Calculated properties

Compound	Space group	Case	Functional	Remark	Result
Fe₅Co₆Pt	Pmmm	strained +5.4% in shear between [100] and [001]	LDA	-	D(E) averaged from about 0.4 eV below to about 0.4 eV above EF 1.058 states/eV per atom; spin polarisation in the vicinity of the Fermi level -36.21 %; largest atomic spin magnetic moment 2.582 μ_B; strain energy 14.04 meV/atom; τ 7.587 GPa
Bi₂TiFeO₆	Amm2	-	revTPSS	-	largest atomic spin magnetic moment 3.485 μ_B
NiSbSe4	P2/m	+1.5% biaxial strain in the (001) plane	PBEsol	-	D(E) averaged from about 0.2 eV below to about 0.2 eV above EF 0.472 states/eV per atom; strain energy 2.169 meV/atom; direction-averaged in-plane stress σip (positive for tension) 1.199 GPa
La₃Al	Pm3̄m	cell parameters taken from La₃In	MACE-MPA-0 (machine-learned potential)	-	arithmetic mean of the Voigt and Reuss shear moduli 20.56 GPa; Hill Young's modulus EH 50.40 GPa; C11 53.02 GPa; C12 19.45 GPa; C44 23.54 GPa; Poisson's ratio (Voigt–Reuss–Hill average) 0.226
YPbPO	P4/mmm	-	MACE-MPA-0 (machine-learned potential)	-	C44 24.27 GPa; Poisson's ratio (Voigt–Reuss–Hill average) 0.323; polycrystalline P-wave velocity 4.596 km s⁻¹; vt (polycrystal) 2.352 km s⁻¹; Debye temperature from elastic constants 287.0 K
Ba₂TiSnO₆	P4mm	cell parameters taken from Pb₂TiSnO₆	HSEsol	-	theoretical bandgap 2.86 eV
TeMoO₆	P4/mmm	under 20 GPa	PBE	-	ΔV/V0 -8.123 %
NaAsF₄	R3̄m	-	r2SCAN+D3(BJ)	doubtful	effective mass of electrons 1.82 m₀